Simulation summary

Task: estimate the PBEsol on HSE06 geometries result for a Cr atom occupying a Si lattice site in quartz (SiO2) in P3221 (charge 0, spin 1, about C2 symmetry, nucleus: O with 2 Si at 1.61 to 1.62 Å, 3.53 Å from the atom with the most spin, mean of 2 alike).
Answer: isotropic ¹⁷O hyperfine coupling a -0.82 MHz, axial ¹⁷O hyperfine coupling b (A∥ = a + 2b) -0.30 MHz, quadrupole coupling eQVzz/h of ¹⁷O -5.16 MHz and net spin on the atom (in its Voronoi cell) 0.001 electrons

Task: estimate the HSE06 hybrid DFT result for the Al–N complex (Al_Hf–N_O) in monoclinic HfO2 (charge +1, spin 1/2, on the O site with 3 Hf at a mean 2.08 Å, about C1 symmetry, nucleus: O with 3 Hf at 2.05 to 2.13 Å, 2.64 Å from the atom with the most spin) (remark: this charge is never the stable one).
Answer: isotropic ¹⁷O hyperfine coupling a -13.2 MHz, axial ¹⁷O hyperfine coupling b (A∥ = a + 2b) -3.10 MHz, net spin on the atom (in its Voronoi cell) 0.019 electrons, net s spin on the atom (in its PAW sphere) 0.002 electrons and net p spin on the atom (in its PAW sphere) 0.013 electrons

Task: estimate the PBEsol on HSE06 geometries result for N on O's site next to a vacancy of O in α-Al2O3 in R-3c (charge 0, spin 1/2, about C1 symmetry, nucleus: O with 4 Al at 1.85 to 1.97 Å, 3.26 Å from the atom with the most spin).
Answer: isotropic ¹⁷O hyperfine coupling a -13.6 MHz, axial ¹⁷O hyperfine coupling b (A∥ = a + 2b) -2.86 MHz, quadrupole coupling eQVzz/h of ¹⁷O 2.10 MHz and net spin on the atom (in its Voronoi cell) 0.022 electrons